DFT results

Formula & Symmetry & System & Theory & Electronic DOS in a window of about ±0.4 eV centered on the Fermi energy [states/eV per atom] \\
\hline
GaIr₂ & P2/m, No. 10 & - & r²SCAN & 0.521 \\
AlInCu₂Pt₂Ti₂ & P-4m2, No. 115 & substitutional tungsten on the titanium site (WTi) (14-fold site), 1 in 8 & r²SCAN & 0.352 \\